DFT results

[r2SCAN+Gutzwiller] Zr2VC3 (zirconium vanadium carbide) in Immm, no. 71: Gutzwiller mass enhancement m*/m = 1.06, Gutzwiller linear specific-heat coefficient γ per f.u. = 5.6 mJ/(mol K²), single-axis root-mean-square local moment of the most magnetic atom in the Gutzwiller approximation = 1.67 μB
[r2SCAN+Gutzwiller with U = 4.9 eV] Ti2VPt5 intermetallic in Ibam, no. 72, u: 4.9: Gutzwiller mass enhancement m*/m = 1.08, single-axis root-mean-square local moment of the most magnetic atom in the Gutzwiller approximation = 1.775 μB
[PBEsol+Gutzwiller] Co3In2Sn2 in Immm, bands: pbesol: Gutzwiller mass enhancement m*/m = 1.25, Gutzwiller linear specific-heat coefficient γ per f.u. = 17.7 mJ/(mol K²), single-axis root-mean-square local moment of the most magnetic atom in the Gutzwiller approximation = 1.361 μB
[r2SCAN+Gutzwiller] NbFeB3 in Cmcm: Gutzwiller mass enhancement m*/m = 1.17, Gutzwiller linear specific-heat coefficient γ per f.u. = 10.9 mJ/(mol K²), single-axis root-mean-square local moment of the most magnetic atom in the Gutzwiller approximation = 1.65 μB